Simulation summary

crystal	case	method	remark	result
initially clean Al(110) after adsorption of 17.8 Cl atoms per nm²	reaction Cl(g) → Cl(surface), surface area of 0.90 nm² per cell	r2SCAN+rVV10	this method missed its lab check; a rebuilt layer, which a real surface needn't reach	mean reaction energy (from zero up to this coverage) -3.67 eV
amorphous In-Ga-Zn-O (In:Ga:Zn = 1:1:4)	In atom (bonded to 5 O; 3.25 Å from the defect) at interstitial H (charge +1; as a hydroxyl; nearest metals Zn at 2.3 Å, Ga at 2.4 Å, Ga at 2.7 Å, Zn at 2.8 Å and Zn at 3.2 Å)	LAK on r2SCAN geometries	such values missed their lab check, which had only other elements; a learned potential made the glass; includes a lasting rearrangement of the glass	quadrupole coupling C_Q of ¹¹⁵In 282 MHz
H_i defect in amorphous In-Ga-Zn oxide, cation ratio In:Ga:Zn = 3:2:1	-1 charge state, OH with O bonded to Zn (2.20 Å) and In×2 (2.24/2.26 Å), d(H···O) = 2.75 Å to the next O	r²SCAN	a learned potential made the glass; this method's wavenumbers just missed their lab check	harmonic O-H stretch wavenumber 3717 cm-1; O-H bond length 0.968 Å; Bader charge of H 0.55 e
rhombohedral GeTe	substitutional vanadium on the Ge site	DD-RSH-CAM	this method missed its lab check	only stable charge 0.00 e
the gas-phase reaction HfCpCl3 + SiH(OSiH3)3 → Hf(Si(OSiH3)3)Cl3 + CpH	second reactant: a molecular model of a hydride; surface modeled: silica	PW6B95-D3(BJ)//ωB97X-D3(BJ)	not checked against measurements; the saddle lies below the separated products; another of the model's groups binds in the highest saddle, which may lie too low	activation enthalpy at 298 K (from separated reactants, singlet path) 212.8 kJ/mol
beta-Si₃N₄	substitutional Re on the Si site (ReSi), total magnetic moment 2 μB for q = -5 and 1 μB for q = -6	HISS	an unsure charge correction; this method missed its lab check	transition level above valence band (-5/-6) 6.27 eV; transition level below conduction band (-5/-6) 0.35 eV
H-terminated Si(100)-(2×1) (one H per dimer atom)	etch step (*Si)2(*SiH)SiF + HF(g) + H2O(g) → (*Si)2SiF2 + *SiH2 + H2O(g) (HF breaking the Si-Si dimer bond, with H2O as the proton's relay; doped with P; P in place of a subsurface Si, two bonds from the site), simulation cell of 1.18 nm²	HSE06-D3(BJ)//r2SCAN+rVV10	a state is metallic, and so sensitive to the k-mesh; its electronic state is in doubt; its k-points omit Γ, so the gap may be too wide; the saddle covers only part of the step	theoretical gap of the thin slab with its surface states (at the transition state) 0.00 eV
monoclinic HfO₂	vacancy–Sn defect pair (VO–SnHf), 3-coordinate O site, mean O–Hf bond length 2.08 Å, spin-only moments 1 μB (charge -1) and 0 μB (charge -2)	HSE06	such values missed their lab check	relaxation energy (charge -1, from the geometry of charge -2) 0.77 eV; Huang Rhys factor (charge -1, from the geometry of charge -2) 19; effective phonon energy (charge -1, along the -1/-2 configuration coordinate) 30 meV; relaxation energy (charge -2, from the geometry of charge -1) 0.71 eV; Huang Rhys factor (charge -2, from the geometry of charge -1) 18; effective phonon energy (charge -2, along the -1/-2 configuration coordinate) 28 meV